HSE06 predicts that V_Zr^{×} in a sheet of ZrS2Br2 (supercell size: 30 atoms) has a z_max − z_min of the atomic positions of 4.356 Å, an average nearest-neighbor outward relaxation at the defect site of -0.025 Å and a displacement d_max of the most displaced host atom of 0.657 Å.

HSE06 gives V_Ca^{×} in a sheet of Ca2PbBr6 (supercell size: 27 atoms) a z_max − z_min of the atomic positions of 3.546 Å, an average nearest-neighbor outward relaxation at the defect site of 0.321 Å and a displacement d_max of the most displaced host atom of 0.691 Å.

r²SCAN gives V_Hf^{×} in a sheet of HfZrS2Te2 (supercell size: 36 atoms) a z_max − z_min of the atomic positions of 3.916 Å, an average nearest-neighbor outward relaxation at the defect site of 0.178 Å and a displacement d_max of the most displaced host atom of 0.483 Å.

GGA-PBEsol predicts that a (001) film of TlCO2H (about 9 Å thick, with S for the outermost O) has a z_max − z_min of the atomic positions of 8.521 Å and a nearest-neighbour distance from a substitution site to the rest of the slab of 1.696 Å.